{"compound": "Ag5SbS4Cl2", "space_group": "Amm2", "method": "r²SCAN+rVV10", "ΔH_f [eV per atom]": -0.34}
{"compound": "NbOBr2", "space_group": "C2", "method": "vdW-DF3-opt2", "theoretical difference between the minimum direct gap and the fundamental band gap of the freestanding monolayer [eV]": 0.14, "IP of the freestanding monolayer [eV]": 5.90, "ΔE_vac across an isolated layer [eV]": 0.00, "theoretical band gap shift of the free-standing single layer relative to the bulk [eV]": 0.06, "areal magnetization of an isolated monolayer [μB per nm²]": 0}
{"compound": "monoclinic Hg2SbTe", "space_group": "C2/m", "method": "r²SCAN", "ρ [g/cc]": 7.41, "E_compound − E_competing phases [meV atom⁻¹]": 51, "crystal binding energy relative to isolated atoms [eV per atom]": 1.48, "total density of states (TDOS) at E_F [per eV per atom]": 0.041}
{"compound": "triclinic GdBO3", "space_group": "P-1", "method": "r²SCAN", "theoretical smallest direct band-gap energy E_g,dir [eV]": 4.70}
{"compound": "YMg2F7", "space_group": "P-31m", "method": "r²SCAN", "theoretical E_g [eV]": 6.87}
{"compound": "orthorhombic CaPr2O4", "space_group": "Pbam", "method": "r²SCAN", "ρ [g/cc]": 5.90, "E_compound − E_competing phases [meV atom⁻¹]": 72}
{"compound": "tetragonal SnSi7", "space_group": "I-42m", "method": "PBE", "average volume per atom [Å³ per atom]": 22.1}
{"compound": "tetragonal Mn5Co8Ge3", "space_group": "I4/mmm", "method": "r²SCAN", "magnetic moment [μB per atom]": 1.44}
{"compound": "triclinic Ra2P2PoS5", "space_group": "P-1", "method": "r²SCAN+rVV10", "ΔH_f [eV per atom]": -1.21}
{"compound": "triclinic Ba4CrCoAs4", "space_group": "P-1", "method": "r²SCAN", "highest magnetic moment on any atom [Bohr magnetons]": 3.34, "μ_0M_s [T]": 0.00, "absolute spin polarisation at the Fermi level [%]": 0.0, "E(lowest non-FM order) − E(FM) [meV per magnetic atom]": -94.9}
{"compound": "monoclinic ScSn2NbO6", "space_group": "Pc", "method": "HSE06", "theoretical smallest direct band-gap energy E_g,dir [eV]": 3.29}
{"compound": "tetragonal VCoCuAl4", "space_group": "P4/mmm", "method": "r²SCAN", "shear modulus G [GPa]": 90, "Young's modulus [GPa]": 222}
{"compound": "rhombohedral SrHgTe2", "space_group": "R-3m", "method": "r²SCAN+rVV10", "average volume per atom [Å³ per atom]": 32.7}
{"compound": "orthorhombic Cs2WS4", "space_group": "Ama2", "method": "r²SCAN+rVV10", "magnetic moment [μB per atom]": 0.00}
{"compound": "tetragonal KNa2BP2", "space_group": "I4/mmm", "method": "diffusion Monte Carlo on cohesion (with LDA's fixed nodes, against r²SCAN+rVV10)", "change in cohesive energy on going from DFT to diffusion QMC [eV per atom]": -0.11}
{"compound": "orthorhombic Cs2Mg3Se4", "space_group": "Ibam", "system": "spin polarization neglected", "method": "PBE", "theoretical E_g [eV]": 2.68}
{"compound": "tetragonal CsBa2ZrS4F", "space_group": "I4/mcm", "method": "r²SCAN", "magnetic moment [μB per atom]": 0.00}
{"compound": "hexagonal Zr3Mo2Ge3B", "space_group": "P63/mcm", "method": "r²SCAN", "average volume per atom [Å³ per atom]": 16.1}
{"compound": "monoclinic TlVMoBr6", "space_group": "Cm", "method": "r²SCAN+U+rVV10", "ΔH_f [eV per atom]": -0.98}
{"compound": "tetragonal BaWSiN4", "space_group": "I-4", "method": "HSE06", "theoretical E_g [eV]": 3.63}
{"compound": "rhombohedral Mn2O3", "space_group": "R-3", "system": "double counting: following, kelvin: 600", "method": "PBEsol+DMFT at 600 K", "magnetic-ion contribution to the states at the poorer edge of that gap [%]": 51}
{"compound": "tetragonal GdOsSi", "space_group": "P4/nmm", "method": "r²SCAN", "ΔH_f [eV per atom]": -0.70}
{"compound": "hexagonal NaLiTe", "space_group": "P63/mmc", "method": "r²SCAN+rVV10", "ΔH_f [eV per atom]": -1.12}
{"compound": "monoclinic NaHS", "space_group": "P21/m", "method": "r²SCAN+rVV10", "average volume per atom [Å³ per atom]": 16.6}